1. Al$_{6}$NbTi$_{5}$ (space group #71): GGA-PBEsol density of electronic states g(E) within roughly 0.4 eV on either side of the Fermi level 0.807 states/eV per atom, G$_{VRH}$ 71.94 GPa, VRH-averaged elastic modulus E 181.4 GPa, Poisson's ratio ν$_{H}$ in the Hill approximation 0.261, v$_{L}$ (polycrystal) 7.177 km/s, transverse elastic wave velocity in the polycrystal 4.084 km/s
2. Nb3B2 (space group P4/mbm), Se substituting for B, 1 in 12: GGA-PBEsol density of electronic states g(E) within roughly 0.4 eV on either side of the Fermi level 0.314 states/eV per atom
3. NbTa$_{8}$ (space group #139), neutral O interstitial, 27-site supercell: mBEEF density of electronic states g(E) within roughly 0.4 eV on either side of the Fermi level 1.121 states/eV per atom
4. Se$_{6}$TaZr$_{2}$ (space group #2): HSE06+D3(BJ) density of electronic states g(E) within roughly 0.4 eV on either side of the Fermi level 0.271 states/eV per atom
5. CaCuO$_{2}$ (space group #65): PBEsol+SOC density of electronic states g(E) within roughly 0.4 eV on either side of the Fermi level 0.361 states/eV per atom
6. Ba$_{3}$O$_{12}$Ta$_{4}$ (space group #229): rMS-RPBEl density of electronic states g(E) within roughly 0.4 eV on either side of the Fermi level 0.175 states/eV per atom
7. BaPd3Ga2 (space group P6/mmm), neutral Ga vacancy, 36-atom cell: r2SCAN+SOC density of electronic states g(E) within roughly 0.4 eV on either side of the Fermi level 0.309 states/eV per atom
8. Ta4FeCu (space group P4/mcc), Al substituting for Fe, 1 in 4: MS-B86bl density of electronic states g(E) within roughly 0.4 eV on either side of the Fermi level 0.977 states/eV per atom
9. Mg4La2PtCu (space group Amm2): r²SCAN density of electronic states g(E) within roughly 0.4 eV on either side of the Fermi level 0.547 states/eV per atom
10. AlTaY (space group #129), neutral Ta-on-Al antisite defect, 24-site supercell: BLYP density of electronic states g(E) within roughly 0.4 eV on either side of the Fermi level 0.972 states/eV per atom
11. In$_{5}$PtY$_{3}$ (space group #157), Zn-on-In substitution (9-fold site), 1/15 substitution: HSE density of electronic states g(E) within roughly 0.4 eV on either side of the Fermi level 0.251 states/eV per atom
12. Al$_{2}$Cu$_{8}$Ga (space group #2): vdW-DF-C09 density of electronic states g(E) within roughly 0.4 eV on either side of the Fermi level 0.262 states/eV per atom
13. Ga$_{2}$PdPtTi$_{2}$ (space group #187): AM05 density of electronic states g(E) within roughly 0.4 eV on either side of the Fermi level 0.702 states/eV per atom
14. SnTi$_{2}$ (space group #194): LDA (remark: doubtful: the average over energy may be far from the value at the Fermi level itself, and can even change the other way) density of electronic states g(E) within roughly 0.4 eV on either side of the Fermi level 0.978 states/eV per atom
15. In$_{5}$Lu$_{3}$ (space group #65): GGA-PBEsol density of electronic states g(E) within roughly 0.4 eV on either side of the Fermi level 0.519 states/eV per atom
16. Mg14NiSn (space group Amm2): BLYP density of electronic states g(E) within roughly 0.4 eV on either side of the Fermi level 0.402 states/eV per atom
17. HfPTi (space group #157), Mn-on-Hf substitution, 1/9 substitution: r²SCAN density of electronic states g(E) within roughly 0.4 eV on either side of the Fermi level 0.670 states/eV per atom, spin polarisation near the Fermi level 4.08 %, net μ$_{spin}$ per cell 4.666 Bohr magnetons, maximum spin magnetic moment on a single atom 3.876 Bohr magnetons
18. MAX-phase CGaMo$_{2}$, Ta-on-Mo substitution, 1/16 substitution: GGA-PBEsol density of electronic states g(E) within roughly 0.4 eV on either side of the Fermi level 0.573 states/eV per atom
19. BaBiCu (space group #187): HSE density of electronic states g(E) within roughly 0.4 eV on either side of the Fermi level 0.134 states/eV per atom
20. AuCa$_{2}$Pt (space group #38), Cu-on-Pt substitution, 1/6 substitution: GGA-PBEsol density of electronic states g(E) within roughly 0.4 eV on either side of the Fermi level 0.389 states/eV per atom
21. GeHfIr (space group #62): GGA-PBEsol density of electronic states g(E) within roughly 0.4 eV on either side of the Fermi level 0.524 states/eV per atom
22. Ba$_{11}$Sr$_{3}$ (space group #12), La-on-Sr substitution (12-fold site), 1/6 substitution: HSE density of electronic states g(E) within roughly 0.4 eV on either side of the Fermi level 1.525 states/eV per atom
23. Ni3CuAl2 (space group P4/mmm), neutral Ni-on-Cu antisite, 24-atom cell: HSE (remark: doubtful: the average over energy may be far from the value at the Fermi level itself, and can even change the other way) density of electronic states g(E) within roughly 0.4 eV on either side of the Fermi level 0.330 states/eV per atom
24. Pd$_{2}$ScY (space group #225), neutral Pd-on-Y antisite defect, 32-site supercell: OFR2 density of electronic states g(E) within roughly 0.4 eV on either side of the Fermi level 0.624 states/eV per atom